Calculated properties

Task: estimate the r²SCAN result for an O vacancy near the interface of monoclinic HfO2(001) on amorphous SiO2 (2.5 Å into the monoclinic HfO2 from interface 1, total charge +2, reaction: H in the O vacancy + H on a nearby anion → the vacancy + H2) (remark: one path at one site in one model; only H's modes are counted; not checked against measurements).
Answer: ZPE correction to the forward barrier (H) -0.117 eV, ΔZPE of the forward barrier for D -0.083 eV, zero-point vibrational energy correction to the reverse activation barrier, ordinary hydrogen (¹H) -0.072 eV, zero-point energy correction to the reverse barrier for deuterium -0.051 eV, reaction ZPE change, products minus reactants, with ¹H -0.045 eV and difference in zero-point energy between products and reactants, with deuterium -0.032 eV

Q: What does r²SCAN give for an O atom (bonded to 3 In and 1 Zn at 2.01 to 2.24 Å) in amorphous In-Zn-O with In:Zn = 1:2 (undefected host, quenched structure no. 2) (remark: such values missed their lab check; a learned potential made the glass)?
A: The ¹⁷O NMR quadrupolar coupling parameter C_Q is 3.28 MHz and the quadrupolar asymmetry parameter ηQ is 0.33.